First-principles data

| Compound | Symmetry | Case | Functional | Remark | Transverse Lorentz-force magnetoresistance Δρ/ρ (mean over three axes, B × MFP = 100 T nm) [%] | Transverse Lorentz-force magnetoresistance Δρ/ρ (mean over three axes, B × MFP = 1000 T nm) [%] | Three-axis-averaged longitudinal orbital magnetoresistance at Bλ = 100 T·nm [%] | Three-axis-averaged longitudinal orbital magnetoresistance at Bλ = 1000 T·nm [%] |
|---|---|---|---|---|---|---|---|---|
| Ca5Pd2 | C2/c | r²SCAN geometry, b < c < a setting | PBEsol + Boltzmann transport with a constant mean free path | not checked against measurements | 4.6 | 96 | 2.6 | 47 |
| Be2Nb | Fd-3m | r2SCAN-relaxed structure | r2SCAN + Boltzmann transport with a constant mean free path | not checked against measurements | 2.0 | 57 | 0.96 | 18 |
| Pt2B | P63/mmc | r2SCAN structure | r2SCAN + Boltzmann transport with a constant mean free path | not checked against measurements; the lattice has imaginary phonons at 295 K in one or more functionals | 0.89 | 27 | 0.36 | 8.8 |
| AuGeNa | Imm2 | relaxed using the r2SCAN functional, a the shortest axis and c the longest | r2SCAN + Boltzmann transport with a constant mean free path | not checked against measurements | 0.70 | 28 | 0.44 | 16 |
| 1T-tantalum carbosulfide | - | r2SCAN-relaxed structure | HSE06 + Boltzmann transport with a constant mean free path | not checked against measurements; without dispersion, so weakly bound layers or chains may lie too far apart | 1.8 | 55 | 1.8 | 26 |
| CoAs2 | Pnnm | r2SCAN structure, axes c < a < b | PBEsol + Boltzmann transport with a constant mean free path | not checked against measurements | 0.34 | 15 | 0.22 | 12 |
| ScRh3B | Pm-3m | r2SCAN structure | PBEsol + Boltzmann transport with a constant mean free path | not checked against measurements | 0.94 | 26 | 0.74 | 20 |
| AgLuSn | P-62m | r2SCAN-relaxed structure | HSE06 + Boltzmann transport with a constant mean free path | not checked against measurements | 1.4 | 79 | 0.38 | 12 |